Computed values

compound  space group  theory  result
KGdCl4  P-1  r²SCAN+rVV10  mean Bader basin volume (K) 20.8 Å³; mean Bader basin volume (Gd) 16.2 Å³; mean Bader basin volume (Cl) 31.7 Å³
Na2InCl5  Cmcm  r²SCAN+rVV10  mean Bader basin volume (Na) 9.5 Å³; mean Bader basin volume (In) 13.9 Å³; mean Bader basin volume (Cl) 34.2 Å³